Q: What does PBE0@PBE give for AsS3Sb (No. 31)?
A: The calculated VBM–CBM gap is 2.14 eV.
As measured, AsS3Sb (amorphous) has an optical gap of 1.93 eV (film, 298 K, indirect allowed Tauc fit, as-prepared, optical transmission).

Q: What does WC give for a (110)-oriented Si surface (No. 206) (H-terminated 4.7 Å slab)?
A: The calculated VBM–CBM gap is 2.04 eV.
In experiments on bulk Si (BC8, Ia-3), the band gap is 0.03 eV (direct).

Q: What does PBE give for a thin (001)-oriented layer of SbSn (thickness ≈ 9 Å, Y substituted for the outermost Sn)?
A: The calculated VBM–CBM gap is 0.00 eV.

Task: estimate the r²SCAN result for a (110)-oriented Cu5Ni surface (No. 12) (film 9.8 angstroms in thickness).
Answer: calculated VBM–CBM gap 0.00 eV